{"formula": "GaN", "case": "F dopant on a N site next to a S dopant on a N site, lowest-energy configuration for each charge state", "xc": "DD-r2SCAN", "remark": "the pair may not be bound; its two charges lie on unlike sites or axes; not checked against measurements", "trap level E_t − E_v (1+/3+) [eV]": 2.06, "pressure derivative of the (+3/+1) level position above the valence-band maximum [meV/GPa]": -6, "pressure coefficient of E_C − ε(+3/+1) [meV/GPa]": 44}
{"formula": "substitutional Hf on the W site next to Se vacancy in freestanding 2H-WSe2 monolayer", "xc": "dielectric-dependent range-separated hybrid r2SCAN", "remark": "a charge is only barely stable; such values missed their lab check", "trap level E_t − E_v (0/1+) [eV]": 0.13, "trap depth E_c − E_t (0/1+) [eV]": 2.45, "ε(+1/0) vs. vacuum [eV]": -5.64}
{"formula": "nickel atom replacing sulfur in a free-standing 1T-SnS2 monolayer", "xc": "HSE06", "remark": "the defect holds the carrier little better than the perfect sheet does; the same atoms are lower as another defect; a charge is only barely stable; such values missed their lab check", "trap level E_t − E_v (1+/2+) [eV]": 0.17, "trap depth E_c − E_t (1+/2+) [eV]": 2.35, "ε(+2/+1) vs. vacuum [eV]": -7.27}
{"formula": "ordered In0.25Al0.75As", "sg": "P-43m", "case": "P dopant on an Al site, alloy with an ordered atomic arrangement", "xc": "DD-RSH-CAM", "trap level E_t − E_v (1+/2+) [eV]": 0.87, "trap depth E_c − E_t (1+/2+) [eV]": 1.39, "trap level E_t − E_v (0/1+) [eV]": 1.20, "trap depth E_c − E_t (0/1+) [eV]": 1.06, "trap level E_t − E_v (1-/0) [eV]": 1.79, "trap depth E_c − E_t (1-/0) [eV]": 0.47}
{"formula": "monoclinic ZrO2", "case": "C dopant on an O site, on O bonded to 3 Zr at 2.09 Å on average, magnetization 0 μB per cell at charge +6 and 1 μB per cell at charge +5", "xc": "HSE06", "remark": "it has rearranged away from the named sites; one charge is never the lowest (negative U); an unsure charge correction", "trap level E_t − E_v (5+/6+) [eV]": 3.07, "trap depth E_c − E_t (5+/6+) [eV]": 2.22}
{"formula": "rutile GeO2", "sg": "P4_2/mnm", "case": "Sc dopant on a Ge site, net spin moment: 1 μB for charge 0, 0 μB for charge -1", "xc": "HISS", "remark": "this method missed its lab check", "trap level E_t − E_v (1-/0) [eV]": 0.84, "trap depth E_c − E_t (1-/0) [eV]": 4.20}
{"formula": "rutile TiO2", "sg": "P4_2/mnm", "case": "Cu dopant on a Ti site, net spin moment: 1 μB for charge -2, 0 μB for charge -3", "xc": "HISS", "remark": "depends on the cell's size; this method missed its lab check", "trap level E_t − E_v (3-/2-) [eV]": 3.60, "trap depth E_c − E_t (3-/2-) [eV]": 0.56}
{"formula": "Si", "case": "In at a substitutional site next to Te at a substitutional site, net spin moment: 0 μB for charge +1, 1 μB for charge 0", "xc": "HSE06", "remark": "depends on the cell's size", "trap level E_t − E_v (0/1+) [eV]": 1.06, "trap depth E_c − E_t (0/1+) [eV]": 0.07}
{"formula": "O on Te's site beside O on Te's site in the same plane in free-standing monolayer 2H-MoTe2", "xc": "dielectric-dependent range-separated hybrid r2SCAN", "remark": "the defect holds the carrier little better than the perfect sheet does; such values missed their lab check", "trap level E_t − E_v (2-/1-) [eV]": 2.18, "trap depth E_c − E_t (2-/1-) [eV]": -0.28, "ε(-1/-2) vs. vacuum [eV]": -3.22}
{"formula": "o-HfO2", "sg": "Pca2_1", "case": "La dopant on a Hf site next to an O vacancy, lowest-energy configuration for each charge state", "xc": "DD-r2SCAN", "remark": "not checked against measurements", "trap level E_t − E_v (0/1+) [eV]": 4.33, "pressure derivative of the (+1/0) level position above the valence-band maximum [meV/GPa]": 3, "pressure coefficient of E_C − ε(+1/0) [meV/GPa]": 8}
{"formula": "rutile MgF2", "case": "Se dopant on a F site", "xc": "HSE06", "remark": "the carriers may be the host's own; a charge may not be stable; the host's gap may be too narrow; not checked against measurements", "trap level E_t − E_v (3+/4+) [eV]": 0.98, "trap depth E_c − E_t (3+/4+) [eV]": 8.49}
{"formula": "InP", "case": "Ni dopant on an In site, net spin moment: 3 μB for charge 0, 2 μB for charge -1", "xc": "HSE06", "trap level E_t − E_v (1-/0) [eV]": 0.19, "trap depth E_c − E_t (1-/0) [eV]": 1.16, "measured": "InP (F-43m): defect level above the valence band = 0.48 eV (for Ni, first acceptor, isolated substitutional, DLTS), defect level above the valence band = 0.48 eV (for Ni, first acceptor, substitutional, DLTS)"}
{"formula": "ordered Ga0.875Al0.125As", "sg": "F-43m", "case": "F dopant on an As site, ordered alloy, 16e, local environment 1Al+3Ga, average bond 2.45 Å", "xc": "HSE06", "remark": "spin-orbit coupling matters here, and is left out", "trap level E_t − E_v (0/2+) [eV]": 0.66, "trap depth E_c − E_t (0/2+) [eV]": 0.83}
{"formula": "α-Al2O3", "case": "Si dopant on an Al site next to an interstitial H atom, net spin moment: 0 μB for charge +2, 1 μB for charge +1", "xc": "HSE06", "remark": "it has rearranged away from the named sites; one charge is never the lowest (negative U); the pair isn't bound at some charges", "trap level E_t − E_v (1+/2+) [eV]": 5.81, "trap depth E_c − E_t (1+/2+) [eV]": 2.30}
{"formula": "α-quartz SiO2", "case": "P dopant on a Si site next to an interstitial H atom, net spin moment: 0 μB for charge 0, 1 μB for charge -1", "xc": "HISS", "remark": "one charge is never the lowest (negative U); this method missed its lab check", "trap level E_t − E_v (1-/0) [eV]": 8.23, "trap depth E_c − E_t (1-/0) [eV]": 0.74}
{"formula": "AlAs", "case": "O dopant on an As site next to a Si dopant on an Al site, lowest-energy configuration for each charge state", "xc": "r²SCAN", "remark": "not checked against measurements", "trap level E_t − E_v (0/1+) [eV]": 0.50, "pressure derivative of the (+1/0) level position above the valence-band maximum [meV/GPa]": -17, "pressure coefficient of E_C − ε(+1/0) [meV/GPa]": -3}
{"formula": "wurtzite AlN", "sg": "P63mc", "case": "C on Al's site, net spin 0 μB at charge -1 and 1 μB at charge -2, in a metastable form at charge -1", "xc": "HISS", "remark": "it has rearranged away from the named sites; one charge is never the lowest (negative U); this method missed its lab check", "trap level E_t − E_v (2-/1-) [eV]": 5.46, "trap depth E_c − E_t (2-/1-) [eV]": 1.16}
{"formula": "CuAu-I Ga0.5Al0.5As", "case": "Ni dopant on a Ga site, alloy with an ordered atomic arrangement", "xc": "r2SCAN with HSE06 band edges", "remark": "less sure for a partly filled d or f shell; a charge may not be stable; this method missed its lab check", "trap level E_t − E_v (2-/1-) [eV]": 1.59, "trap depth E_c − E_t (2-/1-) [eV]": 0.26}
{"formula": "adjacent Hf_Mo–O_S complex in free-standing monolayer 2H-MoS2", "xc": "r2SCAN+rVV10+SOC", "remark": "such values missed their lab check", "trap level E_t − E_v (2-/1-) [eV]": 1.75, "trap depth E_c − E_t (2-/1-) [eV]": -0.02, "ε(-1/-2) vs. vacuum [eV]": -4.37}
{"formula": "ordered Ga0.75Al0.25P", "sg": "P-43m", "case": "Ba dopant on an Al site, alloy with an ordered atomic arrangement", "xc": "HSE06", "remark": "not checked against measurements", "trap level E_t − E_v (0/1+) [eV]": 0.39, "trap depth E_c − E_t (0/1+) [eV]": 1.90, "trap level E_t − E_v (1-/0) [eV]": 0.88, "trap depth E_c − E_t (1-/0) [eV]": 1.41}
{"formula": "bixbyite In2O3", "case": "Ti dopant on an In site next to an In vacancy, 6-fold O-coordinated In site (mean distance 2.18 Å) and 6-fold O-coordinated In site (mean distance 2.19 Å), total magnetic moment 1 μB for q = +1 and 0 μB for q = 0", "xc": "HSE06", "remark": "one charge is never the lowest (negative U)", "trap level E_t − E_v (0/1+) [eV]": 1.86, "trap depth E_c − E_t (0/1+) [eV]": 0.75}
{"formula": "ZnO", "case": "oxygen–zinc divacancy, net spin moment: 1 μB for charge +1, 0 μB for charge 0", "xc": "HISS", "remark": "this method missed its lab check", "trap level E_t − E_v (0/1+) [eV]": 0.96, "trap depth E_c − E_t (0/1+) [eV]": 2.50}
{"formula": "ordered Mg0.5Zn0.5Se", "sg": "P-4m2", "case": "N dopant on a Se site, alloy with an ordered atomic arrangement", "xc": "DD-RSH-CAM", "remark": "a lower state may be missing; this method missed its lab check", "trap level E_t − E_v (1+/3+) [eV]": 0.36, "trap depth E_c − E_t (1+/3+) [eV]": 3.40, "trap level E_t − E_v (0/1+) [eV]": 0.61, "trap depth E_c − E_t (0/1+) [eV]": 3.15, "trap level E_t − E_v (1-/0) [eV]": 0.95, "trap depth E_c − E_t (1-/0) [eV]": 2.80}
{"formula": "GaAlSb2", "sg": "P-4m2", "case": "Cl on Sb's site, an ordered alloy", "xc": "r2SCAN+rVV10 with HSE06 band edges", "remark": "spin-orbit coupling matters here, and is left out", "trap level E_t − E_v (0/2+) [eV]": 0.64, "trap depth E_c − E_t (0/2+) [eV]": 0.46}
{"formula": "4H-SiC", "sg": "P6_3mc", "case": "C antisite on the Si site next to a Mg dopant on a Si site, lowest-energy configuration for each charge state", "xc": "r²SCAN", "remark": "not checked against measurements", "trap level E_t − E_v (2-/1-) [eV]": 1.24, "pressure derivative of the (-1/-2) level position above the valence-band maximum [meV/GPa]": 3, "pressure coefficient of E_C − ε(-1/-2) [meV/GPa]": 0}
{"formula": "trigonal YOF", "case": "Cr dopant on an Y site", "xc": "G₀W₀@r2SCAN + r2SCAN relaxation energies", "remark": "less sure for a partly filled d or f shell; the carriers may be the host's own; a charge may not be stable; the host's gap may be too narrow; not converged with the cell's size; not checked against measurements", "trap level E_t − E_v (2+/3+) [eV]": 1.10}
{"formula": "tetragonal TiSrO3", "sg": "I4/mcm", "case": "Ru dopant on a Ti site, net spin moment: 3 μB for charge +1, 2 μB for charge 0", "xc": "HSE06", "remark": "depends on the cell's size; may include a distortion of the host itself", "trap level E_t − E_v (0/1+) [eV]": 1.89, "trap depth E_c − E_t (0/1+) [eV]": 1.46}
{"formula": "ZrPbO3", "sg": "Pbam", "case": "Bi dopant on a Zr site", "xc": "G₀W₀@r2SCAN + r2SCAN relaxation energies", "remark": "spin-orbit coupling matters here, and is left out; the host's gap is unsure; not converged with the cell's size; not checked against measurements", "trap level E_t − E_v (3-/1-) [eV]": 3.72}
{"formula": "rutile SnO2", "case": "Ga dopant on a Sn site next to an In dopant on a Sn site, lowest-energy configuration for each charge state", "xc": "HSE06", "remark": "the pair may not be bound; not checked against measurements", "trap level E_t − E_v (2-/1-) [eV]": 1.35, "pressure derivative of the (-1/-2) level position above the valence-band maximum [meV/GPa]": 0, "pressure coefficient of E_C − ε(-1/-2) [meV/GPa]": 55}
{"formula": "sphalerite (ZnS)", "case": "Rh dopant on a Zn site", "xc": "r2SCAN with HSE06 band edges", "remark": "less sure for a partly filled d or f shell; the host's gap may be too narrow", "trap level E_t − E_v (0/1+) [eV]": 0.72, "trap depth E_c − E_t (0/1+) [eV]": 2.65, "trap level E_t − E_v (1-/0) [eV]": 2.39, "trap depth E_c − E_t (1-/0) [eV]": 0.98}
{"formula": "α-CaF2", "case": "K dopant on a Ca site", "xc": "DD-RSH-CAM", "remark": "the host's gap may be too wide; this method missed its lab check", "trap level E_t − E_v (0/1+) [eV]": 3.11, "trap depth E_c − E_t (0/1+) [eV]": 10.23, "trap level E_t − E_v (1-/0) [eV]": 3.72, "trap depth E_c − E_t (1-/0) [eV]": 9.62}
{"formula": "rhombohedral BaTiO3", "sg": "R3m", "case": "K on Ba's site", "xc": "r2SCAN with HSE06 band edges", "remark": "the host's gap is unsure; the carriers probably lie mostly on the host's atoms; this method missed its lab check", "trap level E_t − E_v (1-/1+) [eV]": 0.51, "trap depth E_c − E_t (1-/1+) [eV]": 3.45}